| Formula | Space group | Method | Result | lab value |
|---|---|---|---|---|
| Cs2P3 | Fmmm | r2SCAN+rVV10 | volumetric mass density 3.40 g/cm^3; signed distance to the hull of all other phases (positive above) -59 meV per atom; E_coh per atom 3.06 eV per atom | - |
| cubic BiPd | P4̄3m | DFT-r2SCAN | volumetric mass density 11.75 g/cm^3; E_coh per atom 3.34 eV per atom; electronic DOS g(EF) 0.555 per eV per atom | BiPd (sobolevskite, P63/mmc): density 11.88 g/cm³ (X-ray density) |